BeCd3SeTe3 (space group R3m, No. 160) by GGA-PBEsol => CBM effective mass 0.10 m0
Pb3S2Te2Zn (space group R3m, No. 160) by GGA-PBEsol => CBM effective mass 0.55 m0
Ge2PdPtS4Se2 (space group Cm, No. 8) by rVV10 => CBM effective mass 0.48 m0
Cd2HgS6Zn3 (space group P3m1, No. 156) by EV93 => CBM effective mass 0.19 m0
ordered SbGaS2.5Se0.5 (space group C2, No. 5) by mBJ (remark: doubtful) => CBM effective mass 0.89 m0
RbPbH2 (space group C2) by r²SCAN => CBM effective mass 0.37 m0
Zn6SSe2Te3 (space group Pm) by r²SCAN => CBM effective mass 0.14 m0
SrGeAs2O8 (space group C2/m) by r²SCAN => CBM effective mass 0.45 m0
BaCdO6Se2 (space group R-3, No. 148) by DFT-LDA (remark: doubtful) => CBM effective mass 0.55 m0
P2SrZn2 (space group P-3m1, No. 164), 6 GPa by r²SCAN => CBM effective mass 0.34 m0
AgCuCdGeS4 (space group I-4) by DFT-LDA => CBM effective mass 0.07 m0
Al2As5B2Ga (space group R3m, No. 160) by r²SCAN+D3(BJ)-ATM+SOC => CBM effective mass 0.12 m0
Ca2P2SSr2 (space group I4/mmm, No. 139) by r²SCAN-L => CBM effective mass 0.38 m0
AgC2F2O6Rb5 (space group Pm, No. 6) by GGA-PBEsol => CBM effective mass 0.69 m0
Cl3PZn3 (space group Pm, No. 6) by BEEF-vdW => CBM effective mass 0.28 m0
AsCaLi (space group P4/nmm, No. 129) by mBEEF => CBM effective mass 0.25 m0
O8Sr3TaV (space group R3m, No. 160) by TM (remark: doubtful) => CBM effective mass 5.27 m0
Li2BaCaP2 (space group P-3m1) by DFT-LDA => CBM effective mass 0.45 m0
Al5P2As3 (space group I-4m2) by vdW-DF2 (remark: doubtful) => CBM effective mass 0.12 m0
Ag2LiNbSe4 (space group P-42m, No. 111) by r²SCAN => CBM effective mass 1.21 m0
Ga2SSe2 (space group Cc, No. 9) by r²SCAN => CBM effective mass 0.21 m0
AgBi2O6P (space group P2/m, No. 10) by PBEsol+D3(BJ) (remark: doubtful: the gap is so narrow that the bands may be inverted) => CBM effective mass 1.74 m0
MgSnS2 (space group P63mc) by TASK => CBM effective mass 0.50 m0
LiLuPdSn (space group F-43m, No. 216) by r²SCAN+rVV10 => CBM effective mass 0.48 m0
CaCu2GeSe4 (space group I-42m, No. 121) by GGA-PBEsol => CBM effective mass 0.12 m0
Sr2Ag2MgO2Se2 (space group I4/mmm) by r²SCAN => CBM effective mass 0.23 m0
ordered Ag2Te0.5Se0.5 (space group P4mm, No. 99) by HSE => CBM effective mass 0.24 m0
CsKS (space group P42/mmc) by GGA-PBEsol => CBM effective mass 0.36 m0
Zn4S2SeTe (space group P3m1) by HSE => CBM effective mass 0.17 m0
AlMnSn (space group I4mm, No. 107) by DFT-LDA (remark: doubtful) => CBM effective mass 0.99 m0
B2NP (space group Pmc2_1, No. 26) by DFT-LDA => CBM effective mass 0.37 m0
BrILaO2Y (space group Imm2, No. 44) by DFT-LDA => CBM effective mass 0.68 m0